formula, system, functional, remark, "Zn 2p3/2 binding energy (referenced to the vacuum level of the adsorbate-free surface, calibrated to one measured line) [eV]"
"(0001)-oriented wurtzite-phase ZnO, surface-hydroxylated to 5.6 bridging OH groups/nm²", "surface Zn atom (bonded to 3 O, and to S of the adsorbate; 1.1 Å below the adsorbate-free surface's top heavy atom) beside reacted H2S (split into SH (on Zn) and H (on O)), coverage 0.92 × 10¹⁴ cm⁻²", r2SCAN ΔSCF on r2SCAN+rVV10 geometries, "its lab check passed, but had no case like this; the slab has an unscreened polarization field; the slab's own field lowers the top's lines by roughly 0.2 eV against the substrate's; its calibration, in a metal, may not carry over; other products may be lower", 1024.46
non-crystalline InGaZnO4 carrying 6.9 OH per nm² of surface, "surface Zn atom (bonded to 4 O; 2.6 Å below the adsorbate-free surface's top heavy atom) beside intact adsorbed HfCl4, coverage 0.86 × 10¹⁴ cm⁻²", HSE06 ΔSCF on r2SCAN+rVV10 geometries, "its lab check passed, but had no case like this; one small patch, and a learned potential made the glass; the surface is metastable, as it has a lower form; its calibration, in a metal, may not carry over; a bond of the surface opens", 1025.83